Computed values

With HSE12s, we obtain for AlB2PAs2(100) (Imm2) (7.0 Å film) an E_vac − E_VBM of 5.97 eV. Calculations on Sb substituting for S in a sheet of SnS2 (1 in 24) with HSEsol (remark: doubtful) yield an E_vac − E_VBM of 6.44 eV. With HSE06, we obtain for a sheet of In3GaSe3S (remark: doubtful) an E_vac − E_VBM of 6.37 eV. With HSE12, we obtain for a (001)-oriented surface of BiNbO4 (bismuth niobate) (I4_1/a) (8.4 Å film) an E_vac − E_VBM of 8.17 eV. Calculations on the (100) surface of MgHg2S3 (Cmc21) (6.1 Å film) with HSE06 yield an E_vac − E_VBM of 6.71 eV. With TASK, we obtain for the (110) surface of Hg2SSe (I-42d) (10.6 Å film) an E_vac − E_VBM of 5.60 eV. With r²SCAN, we obtain for a sheet of In4S5Br (middle pair) (remark: doubtful) an E_vac − E_VBM of 4.59 eV. Calculations on Mg3S2Se(100) (Immm) (3.7 Å film) with r²SCAN yield an E_vac − E_VBM of 5.70 eV.